Computed values

| crystal | space group | case | method | calculated minimum direct band gap [eV] |
|---|---|---|---|---|
| trigonal AlY$_2$InN$_4$ | P3m1, #156 | +1% biaxial strain in the (0001) plane | PBEsol | 1.113 |
| GaAl5As6 | Cm | - | HSE06@PBE | 1.768 |